Simulation summary

When Tl2SnTe2 (R-3m, rhombohedral) is calculated with r²SCAN+rVV10, the net magnetic moment is 0.0 μB per atom.

When RbSiBO4 (P31c, trigonal) is calculated with PBE, the net magnetic moment is 0.0 μB per atom.

We ran PBE on MnCo2B (Fm-3m, cubic) and found that its net magnetic moment is 1.0 μB per atom.

We ran r2SCAN on KMo2Cl5F2 (C2) and found that its net magnetic moment is 0.0 μB per atom.

When Tl2PuBr6 (P-31m, trigonal) is calculated with r²SCAN+rVV10 (remark: the magnetic order is undecided), the net magnetic moment is 0.0 μB per atom.

We ran r2SCAN on Na2PdC2 (P-3m1) and found that its net magnetic moment is 0.0 μB per atom.

When BiCu2I5 (Cm, monoclinic) is calculated with r²SCAN+rVV10, the net magnetic moment is 0.0 μB per atom.

When Ba2OICl (Ima2, orthorhombic) is calculated with r²SCAN+rVV10, the net magnetic moment is 0.0 μB per atom.

We ran r2SCAN on Na3CdNi4O8 (C2/m, monoclinic) (remark: the magnetic order is undecided) and found that its net magnetic moment is 0.0 μB per atom.

When Cs2ZnMn2Se4 (P4_2/nnm, tetragonal) is calculated with r²SCAN+rVV10, the net magnetic moment is 0.0 μB per atom.

When Sr2MnWO6 (R-3, rhombohedral) is calculated with r²SCAN+U, the net magnetic moment is 0.1 μB per atom.

When RbCrO2 (I-42d, tetragonal) is calculated with r2SCAN, the net magnetic moment is 0.8 μB per atom.

When K2MgSbI (P63/mmc) is calculated with optB86b-vdW, the net magnetic moment is 0.0 μB per atom.

We ran PBE on LuMnC (P4_2/mmc, tetragonal) and found that its net magnetic moment is 0.0 μB per atom.

We ran r2SCAN on Gd3Pt13Pb2 (Imm2) and found that its net magnetic moment is 0.4 μB per atom.

When LuAuO2 (R-3m, rhombohedral) is calculated with r²SCAN+rVV10, the net magnetic moment is 0.0 μB per atom.

When Li2CrO3 (C2/m, monoclinic) is calculated with r2SCAN, the net magnetic moment is 0.0 μB per atom.

When KNa3FeO3 (Cmc2_1, orthorhombic) is calculated with r2SCAN, the net magnetic moment is 0.0 μB per atom.

We ran r²SCAN+U on Pr2CoRuO6 (P21/c) (remark: 4f moments left out) and found that its net magnetic moment is 0.0 μB per atom.

When BeCN2 (Pmmn, orthorhombic) is calculated with r²SCAN+rVV10, the net magnetic moment is 0.0 μB per atom.

We ran PBE on K2PdAs2 (Cmcm, orthorhombic) and found that its net magnetic moment is 0.0 μB per atom.

When Sr3Cu2O5 (Immm, orthorhombic) is calculated with r2SCAN, the net magnetic moment is 0.0 μB per atom.

When technetium(VI) fluoride (R-3m, rhombohedral) is calculated with r²SCAN+rVV10, the net magnetic moment is 0.0 μB per atom.

When Cs2BeTeS (Ima2, orthorhombic) is calculated with HSEsol, the net magnetic moment is 0.0 μB per atom.